formula & functional & result \\
\hline
CdSe/Mg₀.₆₂₅Zn₀.₃₇₅Te on ZnTe(110) & HSE06+SOC & CBO (Mg0.625Zn0.375Te relative to CdSe) 1.56 eV; VBO (CdSe relative to Mg0.625Zn0.375Te) -0.495 eV; calculated E_g(CdSe) 1.38 eV; calculated E_g(Mg0.625Zn0.375Te) 2.44 eV \\
Ga₀.₆₂₅In₀.₃₇₅As/In₀.₃₁₂₅Al₀.₆₈₇₅As₀.₆₂₅P₀.₃₇₅ on In₀.₁₂₅Ga₀.₈₇₅As(001) & HSE06+SOC & CBO (In0.3125Al0.6875As0.625P0.375 relative to Ga0.625In0.375As) 0.594 eV; VBO (Ga0.625In0.375As relative to In0.3125Al0.6875As0.625P0.375) 0.585 eV; calculated E_g(Ga0.625In0.375As) 0.792 eV; calculated E_g(In₀.₃₁₂₅Al₀.₆₈₇₅As₀.₆₂₅P₀.₃₇₅) 1.97 eV \\
In₀.₅Ga₀.₅As₀.₅Sb₀.₅/Al₀.₈₁₂₅In₀.₁₈₇₅As on InP(001) & HSE06+SOC & CBO (Al0.8125In0.1875As relative to In0.5Ga0.5As0.5Sb0.5) 0.429 eV; VBO (In0.5Ga0.5As0.5Sb0.5 relative to Al0.8125In0.1875As) 0.915 eV; calculated E_g(In₀.₅Ga₀.₅As₀.₅Sb₀.₅) 0.409 eV; calculated E_g(Al0.8125In0.1875As) 1.75 eV \\
In0.875Ga0.125As/In0.3125Al0.6875As0.5Sb0.5 on In0.375Al0.625As(001) & HSE06+SOC & CBO (In₀.₃₁₂₅Al₀.₆₈₇₅As₀.₅Sb₀.₅ relative to In₀.₈₇₅Ga₀.₁₂₅As) 1.07 eV; calculated E_g(In₀.₈₇₅Ga₀.₁₂₅As) 0.376 eV; calculated E_g(In₀.₃₁₂₅Al₀.₆₈₇₅As₀.₅Sb₀.₅) 1.22 eV \\